Computed values

Zr₅TiZn₂In₄ [I4/mmm, tetragonal]; DFT-LDA; average DOS within approximately ±0.4 eV of the Fermi level 0.801 states/eV per atom
Sc₆Ni₂PdZn₃ [Cmmm, orthorhombic]; vdW-DF-cx; average DOS within approximately ±0.4 eV of the Fermi level 0.719 states/eV per atom
HfZrTiTe₆ [P312, trigonal]; r²SCAN+rVV10; average DOS within approximately ±0.4 eV of the Fermi level 0.375 states/eV per atom
Cu5Au [P2/m]; LDA (VWN); average DOS within approximately ±0.4 eV of the Fermi level 0.304 states/eV per atom
SrCuAl₂Si [C2, monoclinic]; r2SCAN meta-GGA; average DOS within approximately ±0.4 eV of the Fermi level 0.220 states/eV per atom; largest normal-mode wavenumber at the simulation cell's Brillouin-zone center 377.9 cm⁻¹
Pt5Ni [Amm2]; optPBE-vdW; average DOS within approximately ±0.4 eV of the Fermi level 1.749 states/eV per atom; spin polarization ratio near the Fermi energy -21.90 %; largest atomic spin magnetic moment 0.804 μB
La₂Zn₃Hg₃Si₂ [C2, monoclinic]; DFT (PBEsol); average DOS within approximately ±0.4 eV of the Fermi level 0.290 states/eV per atom; polycrystalline shear modulus in the Voigt-Reuss-Hill approximation 48.12 GPa; VRH Young's modulus 121.4 GPa; largest normal-mode wavenumber at the simulation cell's Brillouin-zone center 337.5 cm⁻¹; enthalpy of mixing ΔH_mix from the I4mm end members LaZn₃Si and LaHg₃Si -17.94 meV atom⁻¹; Poisson's ratio from the Hill-averaged bulk and shear moduli 0.261
Ag₃SbO₄ [P-43n, cubic]; DFT (PBEsol); average DOS within approximately ±0.4 eV of the Fermi level 0.400 states/eV per atom; largest normal-mode wavenumber at the simulation cell's Brillouin-zone center 618.4 cm⁻¹
FeMn₄ [I4/m, tetragonal], P = 4 GPa; r2SCAN meta-GGA; average DOS within approximately ±0.4 eV of the Fermi level 0.849 states/eV per atom; largest atomic spin magnetic moment 2.249 μB
Mg6La4CuAg [Fmm2]; PBEsol+D3(BJ); average DOS within approximately ±0.4 eV of the Fermi level 0.872 states/eV per atom
CrFe₂ScN [P4/mmm, tetragonal]; rev-vdW-DF2; average DOS within approximately ±0.4 eV of the Fermi level 0.954 states/eV per atom; spin polarization ratio near the Fermi energy -11.23 %; largest atomic spin magnetic moment 1.286 μB
Mn2AgAl3 [P4/mmm]; DFT-LDA; average DOS within approximately ±0.4 eV of the Fermi level 0.579 states/eV per atom; spin polarization ratio near the Fermi energy -36.10 %; largest atomic spin magnetic moment 1.939 μB
W₃Mo₃Al₂C₄ [P3m1, trigonal]; DFT-LDA; average DOS within approximately ±0.4 eV of the Fermi level 0.729 states/eV per atom
Ba2Sr7CaMg2 [I4mm]; DFT (PBEsol); average DOS within approximately ±0.4 eV of the Fermi level 1.343 states/eV per atom; polycrystalline shear modulus in the Voigt-Reuss-Hill approximation 7.95 GPa; VRH Young's modulus 19.96 GPa; largest normal-mode wavenumber at the simulation cell's Brillouin-zone center 173.2 cm⁻¹; enthalpy of mixing ΔH_mix from the P4/mmm end members BaCa₄Mg and BaSr₄Mg 1.337 meV atom⁻¹; Poisson's ratio from the Hill-averaged bulk and shear moduli 0.256
CaPd₂Pb [Immm, orthorhombic]; optB88-vdW; average DOS within approximately ±0.4 eV of the Fermi level 0.504 states/eV per atom
Fe₂CoNiPd₄P₄ [I-42m, tetragonal], +4.5% [100]/[001] shear strain; WC; average DOS within approximately ±0.4 eV of the Fermi level 0.389 states/eV per atom
Sn₅GeSi₃C [Cm, monoclinic]; LAK; average DOS within approximately ±0.4 eV of the Fermi level 0.049 states/eV per atom
YSc₂C₂ [P-3m1, trigonal]; rVV10; average DOS within approximately ±0.4 eV of the Fermi level 0.489 states/eV per atom
Sc6SiGeC2 [Fm-3m]; HSE06 hybrid DFT; average DOS within approximately ±0.4 eV of the Fermi level 0.374 states/eV per atom; polycrystalline shear modulus in the Voigt-Reuss-Hill approximation 96.47 GPa; VRH Young's modulus 226.3 GPa; largest normal-mode wavenumber at the simulation cell's Brillouin-zone center 591.1 cm⁻¹; enthalpy of mixing ΔH_mix from the Pm-3m end members Sc₃SiC and Sc₃GeC 0.094 meV atom⁻¹; Poisson's ratio from the Hill-averaged bulk and shear moduli 0.173
HfZrSb [C2/c]; optPBE-vdW; average DOS within approximately ±0.4 eV of the Fermi level 0.700 states/eV per atom; enthalpy of mixing ΔH_mix from the I4/mmm end members Zr₂Sb and Hf₂Sb -0.602 meV atom⁻¹
cubic Ti₂C; r2SCAN meta-GGA; average DOS within approximately ±0.4 eV of the Fermi level 0.503 states/eV per atom; polycrystalline shear modulus in the Voigt-Reuss-Hill approximation 80.49 GPa; VRH Young's modulus 204.4 GPa; elastic stiffness constant C11 203.6 GPa; elastic stiffness constant C12 120.4 GPa; elastic stiffness constant C44 125.0 GPa
NbCo₂Cu [Immm, orthorhombic]; r2SCAN meta-GGA; average DOS within approximately ±0.4 eV of the Fermi level 0.497 states/eV per atom
KTiF2BrCl [I4/mmm]; r2SCAN meta-GGA (remark: doubtful: the run may have ended in a false, metastable or unconverged electronic or spin state); average DOS within approximately ±0.4 eV of the Fermi level 0.366 states/eV per atom; largest normal-mode wavenumber at the simulation cell's Brillouin-zone center 531.5 cm⁻¹
Pt₃Au₆ZnHg₂ [Cmm2, orthorhombic], (100)-plane biaxial strain: +2%, cell clamped out of plane; r2SCAN meta-GGA; average DOS within approximately ±0.4 eV of the Fermi level 0.308 states/eV per atom; E_strain 11.08 meV atom⁻¹; direction-averaged in-plane stress σip (positive for tension) 4.882 GPa
Mg₆La₄AgAu [Fmm2, orthorhombic]; r2SCAN meta-GGA; average DOS within approximately ±0.4 eV of the Fermi level 0.794 states/eV per atom
HfAuZn2 [Immm]; HSE06 hybrid DFT; average DOS within approximately ±0.4 eV of the Fermi level 0.387 states/eV per atom; largest normal-mode wavenumber at the simulation cell's Brillouin-zone center 200.9 cm⁻¹
Sn₈PbGe [P4/m, tetragonal]; WC (remark: doubtful); average DOS within approximately ±0.4 eV of the Fermi level 0.439 states/eV per atom
ordered NbMo₀.₅W₀.₅ [Ama2, orthorhombic]; WC; average DOS within approximately ±0.4 eV of the Fermi level 0.982 states/eV per atom
Nb₂Ni₄Al₃Ge₃ [I4/mmm, tetragonal]; MS-B86bl; average DOS within approximately ±0.4 eV of the Fermi level 0.343 states/eV per atom
α-Zr [P63/mmc]; HSE06 hybrid DFT; average DOS within approximately ±0.4 eV of the Fermi level 0.705 states/eV per atom
Mn₅HgS₂Te₄ [P3m1, trigonal], at the lattice parameters of Cd₅HgS₂Te₄; DFT-LDA; average DOS within approximately ±0.4 eV of the Fermi level 0.477 states/eV per atom; spin polarization ratio near the Fermi energy -81.27 %; largest atomic spin magnetic moment 4.343 μB
PbSi7C2Ge6 [Imm2], -0.8% uniaxial strain along [001]; DFT (PBEsol); average DOS within approximately ±0.4 eV of the Fermi level 0.244 states/eV per atom; E_strain 0.325 meV atom⁻¹; stress along the uniaxial loading direction (positive for tension) -0.698 GPa